Crystal	Symmetry	System	Theory	Result
TaSn₃S₈	P2/m, monoclinic	V(S)⁰ (site 4 of 4), 24-atom supercell	r2SCAN+D3(BJ)	density of states within about 0.4 eV of the Fermi level 0.242 states/eV per atom
BaAg₃In₄	P4/mmm, tetragonal	Al(In), x_Al = 6.25%	HSE06	density of states within about 0.4 eV of the Fermi level 0.392 states/eV per atom
ZrTi₅Co₄Si₆	Amm2, orthorhombic	-	r2SCAN+rVV10	density of states within about 0.4 eV of the Fermi level 0.728 states/eV per atom
hafnium tritelluride	P1̄, triclinic	-	r2SCAN+D3(BJ)	density of states within about 0.4 eV of the Fermi level 0.278 states/eV per atom
HfTaNi₆	P6̄m2, hexagonal	Pt(Ni) (site 1 of 2), 1/18 substitution	PBEsol	density of states within about 0.4 eV of the Fermi level 0.460 states/eV per atom
Ti10Ga6C	P-31m	Zn substituting for Ga, 1 in 18	r2SCAN	density of states within about 0.4 eV of the Fermi level 0.861 states/eV per atom
Li2MgIrO4	P2/m	neutral Li vacancy (site 2 of 2), 32-atom cell	rMS-RPBEl	density of states within about 0.4 eV of the Fermi level 0.339 states/eV per atom; spin polarisation near the Fermi level -56.60 %; net spin moment of the cell 4.792 μB; largest spin moment on one atom 0.712 μB
Y₃RhSi₃	P1̄, triclinic	Pt(Rh), 1/4 substitution	r2SCAN+SOC	density of states within about 0.4 eV of the Fermi level 0.548 states/eV per atom
Hf₂Pd₉Bi	P4/mmm, tetragonal	Bi(Pd)⁰ (site 1 of 4), 24-atom supercell	r2SCAN+SOC	density of states within about 0.4 eV of the Fermi level 0.294 states/eV per atom
TaCo₂	Fd3̄m, cubic	Re(Ta), 1/8 substitution	LDA	density of states within about 0.4 eV of the Fermi level 1.466 states/eV per atom; largest spin moment on one atom 0.001 μB
Ba3Ta4O12	Im-3m	-	HSE06	density of states within about 0.4 eV of the Fermi level 0.141 states/eV per atom
CaLa2Cu4Si4	Immm	-	HSE06	density of states within about 0.4 eV of the Fermi level 0.326 states/eV per atom
Zr₃NbAl₁₂	P4mm, tetragonal	V(Zr)⁰ (site 1 of 3), 64-atom supercell	mTASK	density of states within about 0.4 eV of the Fermi level 0.238 states/eV per atom
Ca₂Ir₄InGe₃	C222, orthorhombic	Cu(Ge) (5-fold site), 1/9 substitution	PBEsol	density of states within about 0.4 eV of the Fermi level 0.426 states/eV per atom
titanium aluminide	Pmma, orthorhombic	Mo(Ti) (next to 6 Al and 6 Ti), 1/16 substitution	r2SCAN+rVV10	density of states within about 0.4 eV of the Fermi level 0.885 states/eV per atom
Pb2HfRuO6	I4/m	-	PBEsol	density of states within about 0.4 eV of the Fermi level 0.320 states/eV per atom; spin polarisation near the Fermi level -58.00 %; largest spin moment on one atom 1.150 μB
Ti₄N	Pm3̄m, cubic	F(N), x_F = 12.5%	HSE06	density of states within about 0.4 eV of the Fermi level 0.634 states/eV per atom
dititanium carbide	I4₁/amd, tetragonal	-	HISS	density of states within about 0.4 eV of the Fermi level 0.355 states/eV per atom
ZrNi2In5	C2/m	-	r2SCAN	density of states within about 0.4 eV of the Fermi level 0.352 states/eV per atom
Ta₆VC₇	R3̄m, rhombohedral	Nb(Ta) (site 3 of 3), x_Nb = 16.7%	AM05	density of states within about 0.4 eV of the Fermi level 0.366 states/eV per atom
La₂Zn₃InAl₄	P4̄m2, tetragonal	In(La)⁰, 30-atom supercell	vdW-DF3-opt1	density of states within about 0.4 eV of the Fermi level 0.333 states/eV per atom
B2 nickel monoaluminide	Pm3̄m, cubic	-	WC	density of states within about 0.4 eV of the Fermi level 0.434 states/eV per atom
Fe₂Hf₃Si₄	C2/m, monoclinic	Fe(Si)⁰ (next to 1 Fe and 2 Si), 36-atom supercell	PBEsol	density of states within about 0.4 eV of the Fermi level 0.588 states/eV per atom; spin polarisation near the Fermi level 0.44 %; net spin moment of the cell 1.605 μB; largest spin moment on one atom 1.046 μB
CsRbCd₂Sb₂	P4mm, tetragonal	-	PBEsol	density of states within about 0.4 eV of the Fermi level 0.110 states/eV per atom